We ran HSE06 on r²SCAN+rVV10 geometries on monoclinic P21/c HfO2 with 6.25% cation-site Y doping and 1.56% of O sites vacant for charge compensation (in-plane cell vectors of the polar phase's (001) plane scaled by +3% biaxial strain, own orientation of lowest energy, one special quasi-random Hf30Y2O63 cell) (remark: not checked against measurements) and found that its highest occupied state relative to that of the polar Pca2_1 film (anion alignment) is 0.07 eV and its conduction-band offset relative to the polar Pca21 film (anion-aligned) is 0.20 eV.